DFT results

| Formula | Symmetry | Functional | Free-carrier plasma energy [eV] |
|---|---|---|---|
| Pt3Pb2Se2 | Pmmn | r²SCAN+rVV10, from the optical spectrum | 2.85 |
| MgMo2Pt | F-43m | r²SCAN, from the optical spectrum | 2.39 |